{"formula": "rock-salt GeC", "sg": "Fm-3m", "case": "-3% biaxial strain in the (001) plane", "xc": "DFT-PBEsol", "N(E) within ~0.2 eV of E_F [states/eV per atom]": 0.385, "average band velocity magnitude at E_F [10⁵ m/s]": 6.825, "elastic strain energy [meV atom⁻¹]": 21.14, "mean in-plane stress (negative in compression) [GPa]": -11.25}
{"formula": "ScFeLa2O6", "sg": "R-3", "case": "uniaxially strained by +3% along [0001]", "xc": "DFT-PBE", "remark": "doubtful: the cells may be in different spin or electronic states, so their differences needn't come from the stated change", "N(E) within ~0.2 eV of E_F [states/eV per atom]": 0.834, "spin polarisation of the electronic states near the Fermi level [%]": -17.53, "max. atomic spin moment m_s [μ_B]": 2.231, "elastic strain energy [meV atom⁻¹]": 34.55, "uniaxial stress (tension positive) [GPa]": 4.757}